[r2SCAN+rVV10] beta-beryllium iodide(101) surface: surface energy = 0.2 J/m²
[r2SCAN meta-GGA] Sr4BeAl7O3(BO3)8F [R3]: energy of formation = -3.1 eV per atom
[r2SCAN meta-GGA] TiWRe2(01-18) surface [R-3m]: work function = 4.8 eV
[HSE06 hybrid DFT] TiV2O3 [P-3m1]: calculated band gap = 1.0 eV
[r2SCAN meta-GGA] LiMg2InSb4 [Pc], temperature: 300: lattice thermal conductivity in its best direction at 300 K by the Boltzmann equation in r2SCAN = 2.31 W/(m K), mean lattice thermal conductivity with one isotope of each element at 300 K by the Boltzmann equation in r2SCAN = 1.72 W/(m K), share of the heat-carrying phonons' scattering that is by four-phonon collisions at 300 K by the Boltzmann equation in r2SCAN = 8.8 %, free path beyond which half of the heat is carried at 300 K by the Boltzmann equation in r2SCAN = 71.0 nm, lattice thermal conductivity along a at 300 K by the Boltzmann equation in r2SCAN = 2.30 W/(m K), lattice thermal conductivity along b at 300 K by the Boltzmann equation in r2SCAN = 1.31 W/(m K)
[TASK] Hf3As2Se9 [P31m]: calculated excess of the least direct gap over the band gap in TASK = 0.27 eV
[DFT-LDA] CaHf3B8 [P6/mmm]: bulk modulus = 227 GPa
[DFT (PBEsol)] Y2ScRu2 [C2/c]: net moment = 0.0 μB per atom